Computed values

MoSSe [P-6m2], P substituting for S, 25% P / PBE+D3(BJ) (remark: doubtful) / total spin moment m$_{s}$ of the cell: 0.145 μ_B / largest single-site spin moment (m$_{max}$): 0.093 μ_B
antifluorite K2Se [Fm-3m], neutral Cu interstitial, 24-atom cell / DFT-LDA / maximum host-atom displacement: 1.465 Å
Nb1 S2 Sc1 Se2 [P3m1] / PBE+D3(BJ) / unit cell dimension a: 3.467 Å
Al1 As1 Ga3 P3 [R3m], neutral $\mathrm{Va_{As}}$ defect, supercell of 32 atoms / DFT (PBEsol) / average outward displacement of the defect's nearest neighbors: -0.194 Å / maximum host-atom displacement: 0.206 Å